First-principles data

scandium aluminate perovskite in Pnma
functional: DFT-r2SCAN
elastic stiffness constant C66: 169 GPa